First-principles data

MgNiCuSn (F-43m, cubic) / HSE / bulk modulus 105 GPa
TaRh2Al (P4/mmm) / LDA / bulk modulus 248 GPa
Ca2La2O2S3 (C2/m, monoclinic) / MACE-MPA-0 (machine-learned potential) / bulk modulus 57 GPa
TiNb2Ir9 (P-3m1) / GGA-PBEsol / bulk modulus 343 GPa
Cd3SnS2Se2 (Cmmm, orthorhombic) / rev-vdW-DF2 / bulk modulus 63 GPa
Na2HgSnSe3S (P1, triclinic) / SevenNet-0 (machine-learned potential) / bulk modulus 25 GPa
MgCdHg2S4 (P3m1, trigonal) / GGA-PBEsol / bulk modulus 59 GPa
Lu2ZrIn (P4/mmm, tetragonal) / GGA-PBEsol / bulk modulus 71 GPa
Sr2Cu2HfSe5 (C2/m, monoclinic) / GGA-PBEsol / bulk modulus 53 GPa
Ba2ZrS2Te2 (I4/mmm) / SevenNet-l3i5 (machine-learned potential) / bulk modulus 42 GPa
LiTiIrSn (F-43m, cubic) / PET-OMAD-S (machine-learned potential) / bulk modulus 146 GPa
CaCu2 (Imma, orthorhombic) / PET-OMat-S (machine-learned potential) / bulk modulus 57 GPa
Ni5SiAs (P4/mmm, tetragonal) / GGA-PBEsol / bulk modulus 206 GPa
NbPdZn2 (P4/mmm) / GGA-PBEsol (remark: doubtful: it relaxed to a cell whose proportions differ from the given one's by over 8%) / bulk modulus 162 GPa
YCuAu2 (P4/mmm, tetragonal) / PET-OMAD-S (machine-learned potential) / bulk modulus 106 GPa
LiIn3P2Se2 (P-4m2, tetragonal) / MACE-MPA-0 (machine-learned potential) / bulk modulus 41 GPa
Ti2AgCu (P4mm, tetragonal) / GGA-PBEsol / bulk modulus 140 GPa
Pt2Cu3 (C2/m, monoclinic) / EAM (force field) / bulk modulus 173 GPa
Rb2KInBr4 (P2/m, monoclinic) / MACE-MPA-0 (machine-learned potential) / bulk modulus 13 GPa
Pt3Pd6Tl2Cd (C2/m) / GGA-PBEsol / bulk modulus 182 GPa
CsKSb2SSe3 (P1, triclinic) / GGA-PBEsol / bulk modulus 11 GPa
VMoSi2C4 (P3m1, trigonal) / HSE / bulk modulus 236 GPa
Mg2Pb3S5 (R-3m, rhombohedral) / GGA-PBEsol / bulk modulus 66 GPa
Al3Co2 (P-3m1, trigonal) / GGA-PBEsol / bulk modulus 150 GPa
Ni4Bi3PTe4 (P3m1, trigonal) / rVV10 / bulk modulus 46 GPa
HgGaSbTe (R3m, rhombohedral) / PET-MAD-S 1.6 (machine-learned potential) / bulk modulus 43 GPa
VCr3W2 (Amm2, orthorhombic) / GGA-PBEsol / bulk modulus 279 GPa
Mg9InAl2 (P4/mmm, tetragonal) / SevenNet-0 (machine-learned potential) / bulk modulus 41 GPa
Zr4As3PTe2Se2 (P1, triclinic) / GGA-PBEsol / bulk modulus 101 GPa
Sr4Ga6O12Te (I-43m, cubic) / GGA-PBEsol / bulk modulus 78 GPa
IrPt2Sn (P4/mmm, tetragonal) / GGA-PBEsol / bulk modulus 250 GPa
Mg2ZnCd3Se4Te2 (Cm, monoclinic) / PET-OMAD-S (machine-learned potential) / bulk modulus 46 GPa